DFT results

| compound | space group | theory | result | measured |
|---|---|---|---|---|
| PdF2-type ZnF2 | - | r2SCAN | dω/dP of the highest-frequency Γ-point mode 4.78 cm⁻¹ per GPa; Gruneisen parameter of the highest-frequency Gamma-point phonon 1.41; pressure coefficient of the highest-frequency Raman mode 4.78 cm⁻¹ per GPa; minimum Grüneisen parameter of zone-center modes above 50 cm⁻¹ -2.12; hydrostatic bulk modulus 132 GPa; ω_max(Γ) without LO-TO splitting 447 cm^-1 | ZnF2 (rutile, P42/mnm): highest zone-centre phonon = 522 cm⁻¹ (single crystal, B2g mode) |
| Na3SbSeS3 | #160 | PBEsol | computed bandgap energy 1.58 eV | - |
| antiperovskite Ni3CdC | #221 | r2SCAN | ħω_p (r²SCAN) 3.54 eV; r2SCAN resistivity of a square wire of width 8 nm at 300 K 115.9 μΩ cm; ρph(77 K) from Ziman's formula with r2SCAN 18.15 μΩ cm; relative temperature coefficient of the electron-phonon resistivity, d(ln ρ)/dT, at 300 K 0.35 % per K; r2SCAN Drude scattering time τ at 300 K 4.2 fs; ρ_max/ρ_min over crystal directions in r2SCAN 1 | - |
| ZrPtGa | #216 | r2SCAN, from the optical spectrum | conduction-electron plasma energy 2.62 eV | - |